First-principles data

## AlF + H → Al + HF (all species adsorbed on Al-terminated Ni2Al3(10-11))
RPBE//rev-vdW-DF2 results
remark: this method puts whole depositions too far uphill
reaction energy E_rxn, non-interacting separate adsorbates: 2.03 eV

## one additional C atom incorporated in an amorphous Ti42C17N41 matrix, in one cell, at the most stable site, with nearby atoms N 1.33, C 1.45, Ti 2.11, Ti 2.38, Ti 2.60, Ti 2.67 Å away, without zero-point energy
RPBE on rescaled r2SCAN geometries results
remark: not checked against measurements; a most stable site has a host atom moved to another place, and a lower one may have been missed; a learned potential made the glass
solution energy at the most stable site per atom, relative to diamond: -0.05 eV

## cubic Cu in Fm-3m, pair of substitutional nickel (replacing copper) and interstitial boron atoms, 108-site supercell, 4.03 Å apart, sharing 1 host neighbour, B beside 6 Cu
r²SCAN results
change in relaxation volume upon pair formation: 0.0 Å^3
maximum host-atom displacement: 0.16 Å
partial charge on nickel from Bader analysis: -0.07 e
d_min(Ni-Cu): 2.44 Å
offset Δr(Ni) from the lattice site: 0.04 Å
partial charge on boron from Bader analysis: -0.25 e

## fluorinated (-111) surface of monoclinic HfO2 with 18.3 F atoms per nm², surface Hf atom (bonded to 3 O and 4 F, and to N of the adsorbate; 2.2 Å below the adsorbate-free surface's top heavy atom) beside intact adsorbed N2H4, coverage 0.76 per nm²
r2SCAN+rVV10 results
remark: the surface is metastable, as it has a lower form; a bond of the surface opens
minimum Hf–O bond length: 1.95 Å
largest bond length d(Hf–O): 2.31 Å
minimum Hf–F bond length: 2.05 Å
largest bond length d(Hf–F): 2.35 Å
Hf–N bond length to the adsorbate: 2.42 Å